Compound & Case & Functional & Remark & Result \\
\hline
bare TiN(100) & dicarbonyl(cyclopentadienyl)(ethyl)ruthenium adsorbed, 1.16 nm² cell & r²SCAN+rVV10 & not checked against measurements & molecular adsorption energy, E(surface + molecule) − E(surface) − E(molecule) -1.76 eV \\
bare copper(111) & RuO4 adsorbed on a full inhibitor layer of octylphosphonic acid (bound by OctPO3H2 → PC8H18O3* + ½ H2; 5.4 per nm²), in-plane cell area 1.48 nm², pressure of the gas 10 Pa & transition-state theory on optB88-vdW//r²SCAN+rVV10 & not checked against measurements; with estimated vibrations & base-10 logarithm of the equilibrium fractional coverage of the intact adsorbate at 250 °C, without reactions -8.0 \\
bare tungsten(110) & reaction AlMe3 → AlMe2* + Me* (AlMe3 = trimethylaluminium) at a full inhibitor layer of aniline (bound by aniline → C6H6N* + ½ H2; 2.7 per nm²), less one molecule per cell,, 1.48 nm² supercell & optB88-vdW//r²SCAN+rVV10 & not checked against measurements & energy of the transition state with respect to the separated reactants -1.62 eV; ΔE‡ (from the adsorbed state) 0.10 eV; final-state energy with products adsorbed, relative to reactants at infinite separation -1.84 eV \\
(0001) face of ruthenium with atomic oxygen adsorbed in one of every four hcp hollows (2×2 periodicity) & MoO2Cl2 adsorbed on a full inhibitor layer of butanethiol (bound by BuSH → C4H9S* + ½ H2; 5.7 per nm²), 1.76 nm² supercell & r²SCAN+rVV10 & not checked against measurements & molecular adsorption energy, E(surface + molecule) − E(surface) − E(molecule) -0.61 eV \\
amorphous WO$_{3}$ with 4.1 × 10¹⁴ OH/cm² (model of W native oxide) & HfCl4 adsorbed on a full inhibitor layer of trimethoxy(propyl)silane (bound by Si(nPr)(OMe)3 + H* → SiC5H13O2* + CH4O; 2.0 per nm²), in-plane cell area 1.46 nm², pressure of the gas 10 Pa & transition-state theory on ωB97M-V//r²SCAN+rVV10 & not checked against measurements; one patch of a glass that a learned potential made; with estimated vibrations & base-10 logarithm of the equilibrium fractional coverage of the intact adsorbate at 250 °C, without reactions -3.8 \\
amorphous HfO$_{2}$ with 6.7 OH per 100 Å² of surface & reaction [C6H5O3P]H* + Hf(NMe2)4 → [C6H5O3P]Hf(NMe2)3* + HNMe2 (Hf(NMe2)4 = tetrakis(dimethylamido)hafnium) at a full inhibitor layer of phenylphosphonic acid (bound by PhPO3H2 + OH* → PC6H5O3* + H* + H2O; 3.3 per nm²), 1.19 nm² supercell & optB88-vdW//r²SCAN+rVV10 & not checked against measurements; one patch of a glass that a learned potential made; the top may be a constrained point on the way into the layer & energy of the transition state with respect to the separated reactants -0.20 eV \\
methylated amorphous SiO2 (a model of SiOCH), with 2.8 Si-CH3 and 1.4 OH per nm² & trihydrido(trimethylamine)aluminium adsorbed on a full inhibitor layer of (dimethylamino)trimethylsilane (bound by SiMe3(NMe2) + H* → SiC3H9* + C2H7N; 0.7 per nm²), 1.45 nm² cell & transition-state theory on rev-vdW-DF2//r²SCAN+rVV10 & not checked against measurements; one patch of a glass that a learned potential made; the slab may have a lower form; with estimated vibrations & Arrhenius activation energy E$_{a}$,des for desorption of the intact molecule, T = 250 °C 0.38 eV; log10 of the first-order rate constant for molecular desorption in s⁻¹ at 150 °C 11.8; log10 of the first-order rate constant for molecular desorption in s⁻¹ at 250 °C 12.7 \\
β-Si$_{3}$N$_{4}$(0001) with Si-H and NH surface densities of 6.0 and 6.0 nm⁻² & reaction Si-H* + MoCl5 → Si-MoCl4* + HCl, in-plane cell area 1.50 nm², pressure of the gas 10 Pa & transition-state theory on optB88-vdW//r²SCAN+rVV10 & r2SCAN+rVV10 missed its lab check on sticking probabilities; an approximate top, which may be no true saddle; includes a rearrangement of the surface; the adsorbed molecule has a nearly broken bond & log10 of the rate constant from the adsorbed state in s⁻¹ at 250 °C 4.7 \\